The (010) surface of Cs2PdS2 (Immm) (14.7 Å film) was studied in r²SCAN, where its ionization energy equals 3.78 eV. Within r²SCAN, Sn substituting for Zn (site 2 of 2) in Ti12AgZn3 (P4/mmm) (1 in 6) is found to have a lattice parameter along the a axis of 4.036 angstrom, a cell parameter along the c axis of 16.19 angstrom, a mean dopant–neighbour distance over the 12 closest atoms of 2.887 angstrom and a change in average atomic volume of 1.416 %. Within MS-PBEl, the (110) surface of TaPdZn2 (P4/mmm) (8.1 Å film) is found to have a D(E) averaged from about 0.2 eV below to about 0.2 eV above EF of 0.613 states/eV per atom. Y₂Co₂In (P4/mbm, No. 127) was studied in PBEsol+DMFT, where its computed band gap Eg equals 0.00 eV. a (112̄0)-oriented CoPt₃Ni₃ surface (R3m, No. 160) (6.6 Å thick layer) was studied in r²SCAN, where its net magnetization equals 0.82 Bohr magnetons per atom. A neutral Au antisite on the Zn site (Au_{Zn}) in Y₄Au₃Zn (P4/mmm, No. 123) (32-atom host supercell, chemical potentials taken from the elemental phases) was studied in r2SCAN+SOC (remark: doubtful: it includes the strain energy of another functional's geometry), where its energy of formation equals -1.00 eV. Within PET-OMAD-S (machine-learned potential), ScZrRuGa (P4mm, No. 99) is found to have a formation energy from the elements of -0.61 eV/atom. Mg₂ZnCd₂O₅ (Cm, No. 8) was studied in GGA-PBEsol, where its electron effective mass m* equals 0.19 m_e.